Simulation summary

formula  space group  functional  remark  net magnetization [Bohr magnetons per atom]
Ta3Ge  P4_2/n, No. 86  PBEsol  -  0.0
Cs2RbFeF6  Fm-3m, No. 225  r2SCAN+U  the magnetic order is undecided  0.0
BeSiB2N4  Pmn2_1, No. 31  HSE06  -  0.0
Ti3Bi  Pm-3n, No. 223  r2SCAN  -  0.7
MgGaAlO4  P4_122, No. 91  r2SCAN  -  0.0
lanthanum gadolinium oxide  Pna2_1, No. 33  r2SCAN  the magnetic order is undecided  0.0
BiTaNb2S6  P6322  HSE06  -  0.0
Lu3Se2S2  Cmmm, No. 65  r2SCAN+rVV10  -  0.0
Mn4CoPd3  Im-3m, No. 229  r2SCAN  -  2.3
ScPd2Ge  Fm-3m, No. 225  r2SCAN  -  0.0
VMoO5F  P21  r2SCAN+U  -  0.0
Al2WSiON4  P3m1, No. 156  r2SCAN  -  0.0
SiO2  R-3c  r2SCAN  -  0.0
PrAgO2  R-3m, No. 166  r2SCAN+rVV10  4f moments left out  0.0
Cs2AlRe(CN)6  Fm-3m, No. 225  r2SCAN+rVV10  -  0.0
AgNiCoO4  Pbcm, No. 57  r2SCAN  -  0.0